compound, case, method, remark, minimum C(molecule)–Rh(surface) distance [Å], minimum Ru(molecule)–Rh(surface) distance [Å], percentage elongation of the most stretched Ru-C bond of the adsorbate [%], net Bader charge of the adsorbed molecule [e]
bare Rh(111), "tricarbonyl(trimethylenemethane)ruthenium adsorbed, 0.99 nm² cell", r2SCAN+rVV10, r2SCAN+rVV10's magnetism here may be an artefact, 1.91, 2.75, 11, -0.37